DFT results

monoclinic HfO2 in P21/c, Fe on Hf's site, charge -2, spin 2, about C1 symmetry, nucleus: O with 2 Hf at 1.96 to 2.05 Å and 1 Fe at 2.09 Å, 2.09 Å from the atom with the most spin; HSE06; l = 1 component of the spin population in the atom's PAW sphere: 0.026 electrons
alpha-quartz SiO2, Sc incorporated on the Si sublattice, charge +1, spin 1, about C1 symmetry, nucleus: O with 2 Si at 1.61 Å, 2.57 Å from the atom with the most spin; HSE06 (remark: a lower, rearranged state exists); l = 1 component of the spin population in the atom's PAW sphere: 0.022 electrons
beta-Si3N4, C interstitial, charge +3, spin 1/2, about Cs symmetry, nucleus: N with 3 Si at 1.72 to 1.75 Å, 2.61 Å from the atom with the most spin; HSE06; l = 1 component of the spin population in the atom's PAW sphere: 0.010 electrons
anatase TiO2 in #141, Cu incorporated on the Ti sublattice, charge +1, spin 2, about Cs symmetry, nucleus: O with 2 Ti at 1.89 to 1.96 Å and 1 Cu at 1.95 Å, 1.95 Å from the atom with the most spin, mean of 2 alike; HSE06 (remark: a lower, rearranged state exists); l = 1 component of the spin population in the atom's PAW sphere: 0.135 electrons
ZnO, Au incorporated on the Zn sublattice, charge +2, spin 1/2, about Cs symmetry, nucleus: O with 3 Zn at 1.95 to 2.06 Å and 1 Au at 2.01 Å, 3.48 Å from the atom with the most spin, mean of 2 alike; HSE06; l = 1 component of the spin population in the atom's PAW sphere: 0.041 electrons
β-Ga2O3 in #12, N-N pair (N_O–N_O), charge -1, spin 1/2, on the O site with 3 Ga at a mean 1.87 Å and the O site with 3 Ga at a mean 1.87 Å, about C2h symmetry, nucleus: N with 3 Ga at 1.85 to 1.90 Å, part of the defect and with the most spin, mean of 2 alike; HSE06 (remark: this charge is never the stable one); l = 1 component of the spin population in the atom's PAW sphere: 0.333 electrons
InGaZnO4 in #10, N interstitial, Ga and Zn ordered in rows, charge +1, spin 1, about Cs symmetry, nucleus: N with 1 O at 1.24 Å and 2 In at 2.26 Å, part of the defect and with the most spin; HSE06 (remark: this charge is never the stable one); l = 1 component of the spin population in the atom's PAW sphere: 0.812 electrons
ordered Hf0.5Zr0.5O2 in #7, Al incorporated on the Zr sublattice, polar orthorhombic phase, Hf and Zr in alternate (001) planes, charge +1, spin 1, about C1 symmetry, nucleus: O with 2 Zr at 2.00 to 2.25 Å and 1 Hf at 2.13 Å, 2.69 Å from the atom with the most spin; HSE06 (remark: a lower, rearranged state exists); l = 1 component of the spin population in the atom's PAW sphere: 0.041 electrons
AlN, O interstitial, charge -1, spin 1/2, about Cs symmetry, nucleus: O with 3 Al at 1.73 to 1.96 Å, part of the defect, 2.03 Å from the atom with the most spin; HSE06 (remark: this charge is never the stable one); l = 1 component of the spin population in the atom's PAW sphere: 0.202 electrons
alpha-Al2O3, vacancy-N pair (Va_O–N_O), charge 0, spin 1/2, about C1 symmetry, nucleus: O with 4 Al at 1.88 to 2.00 Å, 1.94 Å from the atom with the most spin; HSE06; l = 1 component of the spin population in the atom's PAW sphere: 0.019 electrons
monoclinic ZrO2, vacancy-C pair (Va_O–C_O), charge +1, spin 1/2, on the O site with 4 Zr at a mean 2.21 Å and the O site with 3 Zr at a mean 2.09 Å, about C1 symmetry, nucleus: O with 4 Zr at 2.14 to 2.34 Å, 2.67 Å from the atom with the most spin; HSE06 (remark: this charge is never the stable one); l = 1 component of the spin population in the atom's PAW sphere: 0.048 electrons
cassiterite (SnO2), Ga incorporated on the Sn sublattice, charge +1, spin 1, about C2v symmetry, nucleus: O with 2 Sn at 2.19 Å and 1 Ga at 2.21 Å, with the most spin, mean of 2 alike; HSE06; l = 1 component of the spin population in the atom's PAW sphere: 0.721 electrons
sinoite (Si2N2O), vacant O site, charge -1, spin 1/2, about C1 symmetry, nucleus: N with 3 Si at 1.72 to 1.79 Å, 1.79 Å from the atom with the most spin; HSE06; l = 1 component of the spin population in the atom's PAW sphere: 0.004 electrons
MgO, P incorporated on the O sublattice, charge +2, spin 1/2, about C2 symmetry, nucleus: O with 1 P at 1.74 Å and 4 Mg at 2.07 to 2.26 Å, 1.74 Å from the atom with the most spin; HSE06 (remark: this charge is never the stable one); l = 1 component of the spin population in the atom's PAW sphere: 0.030 electrons